Computed values

Ba₁₆Hf₃ZrTi₁₂O₄₈ (space group I4mm) by HSEsol → formation energy per atom -3.39 eV per atom
CsScS₂ (space group P6₃/mmc) by r²SCAN → formation energy per atom -1.97 eV per atom
Ta₃AlC₂ MAX phase by GGA-PBEsol → formation energy per atom -0.64 eV per atom
ThTe2Br2 (space group C2/m) by HSE06+D3 → formation energy per atom -1.38 eV per atom
ScCo2B2 (space group I4/mmm) by r²SCAN → formation energy per atom -0.56 eV per atom
MnRhGe (space group Pnma) by r²SCAN → formation energy per atom -0.51 eV per atom
La₂CuAl₇ (space group P4mm) by r²SCAN → formation energy per atom -0.46 eV per atom
Pb₃SnO₅ (space group P2₁) by r2SCAN+rVV10 → formation energy per atom -1.38 eV per atom
CaIn₂F₈ (space group C2/m) by r2SCAN+rVV10 → formation energy per atom -3.19 eV per atom
YScIr₃Al (space group R3m) by r²SCAN → formation energy per atom -0.98 eV per atom
Y16Mo15O48Te (space group P-1) by r2SCAN+U → formation energy per atom -2.90 eV per atom
TbSeBr (space group Pmmn) by r2SCAN+rVV10 → formation energy per atom -2.17 eV per atom
MgAg6Al3 (space group P21/m) by r²SCAN → formation energy per atom -0.07 eV per atom
LaMg₂Cu₉ (space group P6₃/mmc) by r²SCAN → formation energy per atom -0.15 eV per atom
CaTiMo(AsO₄)₃ (space group R3c) by r2SCAN+U → formation energy per atom -2.09 eV per atom
hexagonal tungsten carbide (space group P6̄m2) by GGA-PBEsol → formation energy per atom -0.24 eV per atom [measured: formation enthalpy -41 kJ/mol (simple hexagonal metal sublattice, 298 K)]
La₄AuTe₃ (space group Pm3̄m) by r2SCAN+rVV10 → formation energy per atom -1.54 eV per atom
ZrCd (space group P4/nmm) by r²SCAN → formation energy per atom -0.14 eV per atom
cubic zinc sulfide by HSE06+D3 → formation energy per atom -0.96 eV per atom [measured: formation enthalpy -202.9 kJ/mol (sphalerite, 298 K)]
Ti₃Ta₂B₆ (space group Cmmm) by r²SCAN → formation energy per atom -0.96 eV per atom
Ba₃CaZn₂ (space group P4mm) by r2SCAN+rVV10 → formation energy per atom -0.13 eV per atom
platinum, no spin by r2SCAN+rVV10 → formation energy per atom 0.00 eV per atom
Pd2Se3 (space group Pmmn) by r2SCAN+rVV10 → formation energy per atom -0.27 eV per atom
YNi2Ga (space group Pnma) by r2SCAN+rVV10 → formation energy per atom -0.52 eV per atom
La3Ir2Cu (space group Pnma) by r²SCAN → formation energy per atom -0.62 eV per atom
Pd₃Se₂ (space group R32) by r²SCAN → formation energy per atom -0.30 eV per atom
Nd₄GeS₃ (space group I4/mmm) by r2SCAN+rVV10 → formation energy per atom -2.08 eV per atom
Sr₂CaPd₃O₆ (space group Fmmm) by r²SCAN → formation energy per atom -1.84 eV per atom
ZrCoGa2 (space group I4mm) by r²SCAN → formation energy per atom -0.51 eV per atom
PtIn₆Ge₂O₉ (space group Fm3̄m) by r2SCAN+rVV10 → formation energy per atom -1.67 eV per atom
hexagonal zirconium monoxide (space group P6̄2m) by GGA-PBEsol → formation energy per atom -2.79 eV per atom
YbHf₁₅Ge₁₆ (space group Cm), no spin by r²SCAN → formation energy per atom -0.69 eV per atom